First-principles data

| crystal | symmetry | case | method | remark | result |
|---|---|---|---|---|---|
| quartz (SiO2) | P3221, #154 | Cu substituting for Si, M_tot = 4 μ_B at q = +1, M_tot = 3 μ_B at q = 0 | DD-r2SCAN | the same atoms are lower as another defect; such values missed their lab check | emission width at 0 K (hole capture at charge 0) 0.59 eV |
| NbAl3 | I4/mmm | (211) surface, outer planes as cut: Al/Nb/Al/Al at depths of 0.0/0.4/0.8/1.3 Å, axes: 3.8 × 3.8 × 8.6 Å | RPBE//rev-vdW-DF2 | not checked against measurements | work function 3.82 eV |
| gaseous HfCl(NH2) | - | name: amidochlorohafnium | ωB97M-V//ωB97X-D3(BJ) | the spin-orbit correction may lower a closed shell slightly too much | change in the cation's energy on relaxing from the neutral's geometry -0.39 eV; change in the anion's energy on relaxing from the neutral's geometry -0.11 eV |
| Ca/O co-substituted zinc-blende Al0.67Sc0.33N with cation-site Ca and anion-site O fractions of 4.17% and 4.17% respectively | - | relaxed lattice parameters and positions (zero stress), one Al30Sc16Ca2N46O2 SQS, no configurational averaging | r2SCAN+rVV10 | not checked against measurements | lattice constant a 4.562 Å |
| baddeleyite (ZrO2) | - | Ge substituting for Zr, charge +1, spin 1/2, about C1 symmetry, nucleus: O with 3 Zr at 2.06 to 2.15 Å, 2.62 Å from the atom with the most spin | HSE | - | net p spin on the atom (in its PAW sphere) 0.063 electrons |
| one Ir atom adsorbed on the Rh(111) slab with an applied equibiaxial tensile strain of 3% | - | - | GGA-PBEsol | functionals disagree on its spin | distance to the nearest Rh atom (at its lowest site) 2.36 Å; height above the clean surface's outermost atom (at its lowest site) 1.47 Å; Bader charge (at its lowest site) -0.11 e; magnitude of its Hirshfeld spin moment (at its lowest site) 0.00 μB; energy in the hcp hollow less that in the fcc hollow -0.208 eV |
| F on O's site in a stack of amorphous HfO2 between W(110) electrodes | - | site coordinated to 1 Hf and 3 W, 2.1 Å from the electrode's surface plane at interface 1, 8.8×10¹³ cm⁻² | GGA-PBEsol | one site in one model; the defect moves or rebonds away from this site | number of Bader electrons that the electrode gains from the defect 0.48; Bader charge of the F atom -0.79 e |
| gaseous ZnC12H29N3O in the saturated vapor over solid Zn2(C10H24N3O)2(Et)2 (C10H24N3O has SMILES CN(C)CC([O-])(CN(C)C)CN(C)C) | - | molecular crystal in the P-1 structure, primitive cell of 1 formula unit | rev-vdW-DF2 | this method missed its lab check on differences between like compounds; melting and decomposition are ignored; this method overstates metal-organics' vapor pressures, on average over tenfold; this functional's sublimation energies depend on the pseudopotentials | mole fraction (at the temperature where the vapor pressure is 1 Torr) 1 |
| wurtzite GaN containing 8.33 at.% yttrium relative to total cations | - | +2% biaxially strained (0001) film, disorder represented by a single Ga44Y4N48 SQS, concerted polarization flip through the flat-layered hexagonal structure | GGA-PBEsol | - | spontaneous polarization (half the charge switched along c) 118.8 μC/cm² |
| Au4Al | P213, #198 | geometry optimized at the r²SCAN level | LAK + Boltzmann transport with a constant mean free path | not checked against measurements | transverse orbital magnetoresistance Δρ/ρ (averaged over three axes, with field times mean free path at 100 T nm) 4.2 %; transverse orbital magnetoresistance Δρ/ρ (averaged over three axes, with field times mean free path at 1000 T nm) 110 %; longitudinal orbital magnetoresistance Δρ/ρ (averaged over three axes, with field times mean free path at 100 T nm) 2.0 %; longitudinal orbital magnetoresistance Δρ/ρ (averaged over three axes, with field times mean free path at 1000 T nm) 30 % |
| H-terminated Si(001)-2×1 (except at the reaction site) | - | reaction SiH2Br2(g) → SiH2Br* + Br* (dissociative adsorption) at the two atoms of one dimer (bare Si and bare Si), A_cell = 2.36 nm² | rev-vdW-DF2//r2SCAN+rVV10 | r2SCAN+rVV10 missed its lab check on barriers | activation barrier (from the adsorbed state) 0.03 eV; transition-state energy (relative to the separated reactants) -0.51 eV; reverse barrier 1.95 eV; overall barrier (largest rise from any state to a later one) 0.03 eV |
| elementary step *BN → *B + *N on the Al-terminated (110) surface of Al3Ti | - | - | r2SCAN+rVV10//rev-vdW-DF2 | the same calculation in rev-vdW-DF2 missed its lab check | activation barrier from the adsorbed reactant 1.20 eV |